First-principles data

When Zn$_5$Ga$_{12}$O$_2$N$_{14}$(021) (space group Pnnm) is calculated with r2SCAN, the surface energy γ is 1.4 J/m2.